First-principles data

DD-RSH-CAM run on luzonite AlGa3As4 in P-43m, no. 215, copper atom occupying a gallium lattice site, ordered alloy finished: Cu–As nearest-neighbour bond length for charge 0 = 2.40 Å, distance of the Cu atom from the lattice site, charge 0 = 0.10 Å, Cu–As nearest-neighbour bond length for charge -1 = 2.43 Å, distance of the Cu atom from the lattice site, charge -1 = 0.01 Å, Cu–As nearest-neighbour bond length for charge -2 = 2.39 Å, distance of the Cu atom from the lattice site, charge -2 = 0.00 Å